First-principles data

According to r2SCAN+rVV10, a 2-atom Mo cluster on hydroxylated monoclinic HfO2(-111), with 2.3 terminal OH and 2.3 bridging OH per nm² (lowest-energy 3D or upright configuration) has a shortest Mo-Mo distance within the cluster of 2.00 Å, a shortest distance to a surface O atom of 2.27 Å, a net Bader charge on the cluster of 0.17 e, a net Hirshfeld spin moment on the cluster of 0.4 μB and an adhesion energy against the free cluster frozen in this shape (positive if bound) of 1.30 eV.